First-principles data

According to MS0, orthorhombic GaCd<sub>5</sub>Mn<sub>2</sub> (space group Pbam) (lattice parameters set to Mn<sub>2</sub>Zn<sub>5</sub>Ga values) has a density of states within about 0.4 eV of the Fermi level of 0.392 states/eV per atom, a spin polarisation near the Fermi level of -34.79 % and a largest spin moment on one atom of 3.146 μB. At the LDA level, monoclinic GaIn<sub>5</sub>N<sub>5</sub>As (space group Cm) (-2% (001) biaxial strain) shows a density of states within about 0.4 eV of the Fermi level of 0.076 states/eV per atom. According to HSE06, monoclinic Pt<sub>3</sub>MoSe<sub>8</sub> (space group C2/m) (remark: doubtful: the average over energy may be far from the value at the Fermi level itself, and can even change the other way) has a density of states within about 0.4 eV of the Fermi level of 0.217 states/eV per atom. At the HSE06 level, tetragonal CuGdMg<sub>2</sub> (space group I4/mmm) (lattice parameters set to Mg<sub>2</sub>GdAg values) shows a density of states within about 0.4 eV of the Fermi level of 0.457 states/eV per atom, a shear modulus (Hill average) of 9.94 GPa, a Young's modulus (Hill average) of 27.31 GPa, a largest spin moment on one atom of 7.417 μB, a Poisson's ratio (Hill average) of 0.374 and a longitudinal speed of sound in a polycrystal of 3.151 km/s.